With DFT (r2SCAN), we obtain for a Pt2Fe3(107) slab (I4/mmm, No. 139) a surface formation energy of 2.12 J/m².
With DFT (r2SCAN), we obtain for an Au3NiSc4(214) slab (P4/mmm, No. 123) (spin-unpolarized) a surface formation energy of 1.33 J/m².
Calculations on the (10-12) surface of CaAs2O6 (P-31m) with DFT (r2SCAN) yield a surface formation energy of 0.95 J/m².
With DFT (r2SCAN), we obtain for the (001) surface of FePd15Sn4 (P4/mmm) a surface formation energy of 1.49 J/m².
Calculations on a Sn3Pd12Fe(112) slab (P4/mmm, No. 123) with DFT (r2SCAN) yield a surface formation energy of 1.48 J/m².
With DFT (r2SCAN), we obtain for the (100) surface of NaTa3N5 (Cmcm) a surface formation energy of 1.20 J/m².
With DFT (r2SCAN), we obtain for a Be17Ca12O29(311) slab (F-43m, No. 216) (remark: may be polar) a surface formation energy of 1.58 J/m².
Calculations on the (110) surface of Sc2Ge2O7 (Fd-3m) with DFT (r2SCAN) (remark: may be polar) yield a surface formation energy of 1.71 J/m².
Calculations on a Zr5HfN6(11-22) slab (P63/mcm, No. 193) with DFT (PBEsol) yield a surface formation energy of 2.30 J/m².
With DFT (r2SCAN), we obtain for an AlCo4Mn3(102) slab (I4/mmm, No. 139) a surface formation energy of 2.63 J/m².
With DFT (r2SCAN), we obtain for the (110) surface of Sr2AuBi (Fm-3m) a surface formation energy of 0.54 J/m².
With DFT (r2SCAN), we obtain for a ZnNbTi2(110) slab (F-43m, No. 216) a surface formation energy of 1.64 J/m².